1T-HfSe2 / DFT (LDA) / C44 14.94 GPa / polycrystalline Poisson's ratio ν (Hill average) 0.191
K2Cu2MnCdS4 in P-4m2, 1 + 1 superlattice / optB86b-vdW+U / magnetic moment 0.50 μ_B/atom
CdMgZn2Se4 in P-42m / GLLB-SC / electron band mass 0.14 m0
Pb2HfZrO6 in P4mm, 2 + 2 superlattice / DFT (PBEsol) / volume 14.2 Å3/atom
TiSe2, sheet, two layers, parallel, Se over Se / rev-vdW-DF2 / average DOS within approximately ±0.2 eV of the Fermi level 0.318 states/eV per atom / binding energy per unit area between the two layers 0.248 J m⁻²
HfZrW2C2 in P3m1, 2 + 2 superlattice / DFT (PBEsol) / E_f -0.43 eV/atom
Ti2TaNbMo4 in P2_1/m, 2 + 2 superlattice / DFT (PBE) / E_f -0.07 eV/atom
Cd4S2TeSe in Pm, 1 + 1 superlattice / PET-MAD-S 1.6 (machine-learned potential) / bulk modulus 50 GPa